First-principles data

clean Pt(111) slab, etch step CH3Cl(g) → CH3 (on 1 Pt) + Cl (on 3 Pt) (CH3Cl breaking its C-Cl bond), surface unit cell of 1.07 nm² by r2SCAN+rVV10 (remark: its electronic state is in doubt) => r(Cl-C) at the TS, bond broken 2.36 Å, lower bound on the magnitude of the transition-state imaginary frequency 564 cm-1